Simulation summary

Vanadium at the Si position in fluorite-type nickel disilicide (6.25% V) was studied in LDA (VWN), where its density of electronic states g(E) within roughly 0.4 eV on either side of the Fermi level equals 0.402 states/eV per atom.

Within r²SCAN, Cr substituting for Nb in 2H-NbSe2 in P63/mmc (1 in 8) (remark: doubtful: the cells may be in different spin or electronic states, so their differences needn't come from the stated change) is found to have a density of electronic states g(E) within roughly 0.4 eV on either side of the Fermi level of 0.331 states/eV per atom, an electron spin polarization in an energy window around EF of -41.11 % and a total magnetic moment per cell of 6.238 Bohr magnetons.

Within HSE06, LiRhGa2 in Fm-3m is found to have a density of electronic states g(E) within roughly 0.4 eV on either side of the Fermi level of 0.305 states/eV per atom.

The Li_Al defect in Heusler AlCu₂Ti (1 in 8) was studied in HSEsol, where its density of electronic states g(E) within roughly 0.4 eV on either side of the Fermi level equals 0.281 states/eV per atom.

Within rVV10, the Y_La defect in tetragonal Co₂LaBP in I4mm, No. 107 (1 in 5) is found to have a density of electronic states g(E) within roughly 0.4 eV on either side of the Fermi level of 0.614 states/eV per atom.

Within optB88-vdW, CaRhP in P213 is found to have a density of electronic states g(E) within roughly 0.4 eV on either side of the Fermi level of 0.317 states/eV per atom.

The W_Ta defect in tetragonal intermetallic TaPd in P4/nmm, No. 129 (1 in 16) was studied in GGA-PBEsol, where its density of electronic states g(E) within roughly 0.4 eV on either side of the Fermi level equals 0.655 states/eV per atom.

Within HSE06, Cu substituting for Ru in EuRu2P2 in I4/mmm (1 in 10) is found to have a density of electronic states g(E) within roughly 0.4 eV on either side of the Fermi level of 0.343 states/eV per atom, an electron spin polarization in an energy window around EF of 8.83 %, a total magnetic moment per cell of 36.2 Bohr magnetons and a maximum atom-resolved spin moment of 6.910 Bohr magnetons.

Within r2SCAN+rVV10, the Hf_Zr defect in orthorhombic MoZrSi₄C₆ in Pmm2, No. 25 (1 in 4) is found to have a density of electronic states g(E) within roughly 0.4 eV on either side of the Fermi level of 0.177 states/eV per atom.

Within LDA, orthorhombic lanthanum iron platinum boride (LaFePtB₂) in F222, No. 22 (remark: doubtful: the average over energy may be far from the value at the Fermi level itself, and can even change the other way) is found to have a density of electronic states g(E) within roughly 0.4 eV on either side of the Fermi level of 0.471 states/eV per atom.

The Bi_Ti defect in L12 Rh₃Ti (11.1% Bi) was studied in r²SCAN, where its density of electronic states g(E) within roughly 0.4 eV on either side of the Fermi level equals 0.776 states/eV per atom.

Within GGA-PBEsol, Mn6Cu5AuGa6 in P-62m (far pair) is found to have a density of electronic states g(E) within roughly 0.4 eV on either side of the Fermi level of 0.577 states/eV per atom, an electron spin polarization in an energy window around EF of -31.25 %, a total magnetic moment per cell of 35.13 Bohr magnetons, a maximum atom-resolved spin moment of 3.000 Bohr magnetons and a pair interaction energy E_int (negative values indicate attraction) of -0.038 eV.

The Alᵢ⁰ defect in rhombohedral Al₄In₃P₄Sb₃ in R3m, No. 160 (42-atom cell) was studied in LDA, where its density of electronic states g(E) within roughly 0.4 eV on either side of the Fermi level equals 0.191 states/eV per atom.

Ag substituting for In in ZrZnInAl in Pmmm (1 in 8) was studied in HSE12s, where its density of electronic states g(E) within roughly 0.4 eV on either side of the Fermi level equals 0.246 states/eV per atom.

The Na_Sn defect in A15 niobium-tin in Pm3̄n, No. 223 (25% Na) was studied in HSEsol, where its density of electronic states g(E) within roughly 0.4 eV on either side of the Fermi level equals 0.873 states/eV per atom.

Bi substituting for Sc (next to 1 C, 1 N and 4 O) in Sc4CNO2 in I4/mmm (1 in 16) was studied in HSE06, where its density of electronic states g(E) within roughly 0.4 eV on either side of the Fermi level equals 0.140 states/eV per atom.

Within r2SCAN+SOC, orthorhombic intermetallic TaNbVW₉ in Imm2, No. 44 is found to have a density of electronic states g(E) within roughly 0.4 eV on either side of the Fermi level of 0.399 states/eV per atom and a ΔE_mix vs. Immm NbV₂W₉ and Immm Ta₂NbW₉ of 3.418 meV/atom.

The V_Cu⁰ defect in tetragonal intermetallic TiCuAl in I4mm, No. 107 (27-atom cell) was studied in HSE06, where its density of electronic states g(E) within roughly 0.4 eV on either side of the Fermi level equals 0.516 states/eV per atom.

Within r2SCAN+D3(BJ), the Te_V defect in 1T-vanadium disulfide (1 in 9) is found to have a density of electronic states g(E) within roughly 0.4 eV on either side of the Fermi level of 0.345 states/eV per atom, an electron spin polarization in an energy window around EF of 58.75 %, a total magnetic moment per cell of 8.164 Bohr magnetons and a maximum atom-resolved spin moment of 1.588 Bohr magnetons.

The Ga_Al defect in cubic intermetallic Nb₆PtAl in Pm3̄, No. 200 (1 in 4) was studied in r2SCAN+SOC, where its density of electronic states g(E) within roughly 0.4 eV on either side of the Fermi level equals 1.111 states/eV per atom.

Bi substituting for Mo in A15 Mo3Al in Pm-3n (1 in 24) was studied in GGA-PBEsol, where its density of electronic states g(E) within roughly 0.4 eV on either side of the Fermi level equals 0.539 states/eV per atom.

Within HSE06, hexagonal Co₆BGe₂ in P6̄2m, No. 189 (remark: doubtful: the cells may be in different spin or electronic states, so their differences needn't come from the stated change) is found to have a density of electronic states g(E) within roughly 0.4 eV on either side of the Fermi level of 0.283 states/eV per atom and an electron spin polarization in an energy window around EF of -46.75 %.

tetragonal strontium platinum gold silicide (Sr₂Pt₃AuSi₄) in P4̄m2, No. 115 was studied in optB86b-vdW, where its density of electronic states g(E) within roughly 0.4 eV on either side of the Fermi level equals 0.430 states/eV per atom.

Within r2SCAN+SOC, the Cd_Sn defect in tetragonal intermetallic PdAuSn₄ in P4/mmm, No. 123 (12.5% Cd) is found to have a density of electronic states g(E) within roughly 0.4 eV on either side of the Fermi level of 0.367 states/eV per atom.

Within mBEEF, tetragonal nickel tin antimonide (Ni₉Sn₂Sb) in I4/mmm, No. 139 is found to have a density of electronic states g(E) within roughly 0.4 eV on either side of the Fermi level of 0.864 states/eV per atom.

Within HISS, the Mn_Sn defect in D019 SnTi₃ in P6₃/mmc, No. 194 (16.7% Mn) (remark: doubtful: the cells may be in different spin or electronic states, so their differences needn't come from the stated change) is found to have a density of electronic states g(E) within roughly 0.4 eV on either side of the Fermi level of 0.337 states/eV per atom.

Ag5Cu4 in R3 was studied in AM05, where its density of electronic states g(E) within roughly 0.4 eV on either side of the Fermi level equals 0.289 states/eV per atom.

Within GGA-PBEsol, the Ag_Cu defect in orthorhombic CdCu₂GeSe₂Te₂ in Fmm2, No. 42 (12.5% Ag) is found to have a density of electronic states g(E) within roughly 0.4 eV on either side of the Fermi level of 0.150 states/eV per atom.

Within optB88-vdW, 2H-TaS2 in P63/mmc is found to have a density of electronic states g(E) within roughly 0.4 eV on either side of the Fermi level of 0.645 states/eV per atom.

Within GGA-PBEsol, the Pd_Rh defect in orthorhombic intermetallic Fe₄RhNi₃ in Pmma, No. 51 (1 in 4) is found to have a density of electronic states g(E) within roughly 0.4 eV on either side of the Fermi level of 1.065 states/eV per atom, an electron spin polarization in an energy window around EF of -15.01 %, a total magnetic moment per cell of 50.35 Bohr magnetons and a maximum atom-resolved spin moment of 2.659 Bohr magnetons.

The Si_C defect in orthorhombic dimolybdenum carbide (25% Si) was studied in GGA-PBEsol, where its density of electronic states g(E) within roughly 0.4 eV on either side of the Fermi level equals 0.609 states/eV per atom.

Within r²SCAN, orthorhombic intermetallic Pu₂Pt in Pnma, No. 62 is found to have a density of electronic states g(E) within roughly 0.4 eV on either side of the Fermi level of 2.061 states/eV per atom, an electron spin polarization in an energy window around EF of 70.92 % and a maximum atom-resolved spin moment of 5.515 Bohr magnetons.